DFT results

| Compound | System | Theory | Remark | 0/-1 trap level above the germanium valence band edge [eV] |
|---|---|---|---|---|
| singly coordinated O with a dangling bond, bonded to one Ge, near the GeO$_2$/Ge(001) interface, interface model 2 | 4.3 Å into the amorphous GeO2 from interface 2 | HSE06 | one site in one model; one charge is only metastable; this method missed its lab check | -1.03 |